formula & symmetry & system & theory & remark & result \\
\hline
Sn3GeSe4 & Cm & at 1.5 GPa & HSE & - & computed energy band gap 0.69 eV \\
NbSi₃C₄ & R3m & - & rev-vdW-DF2 & doubtful: it includes the strain energy of another functional's geometry & ΔHf -0.09 eV atom⁻¹ \\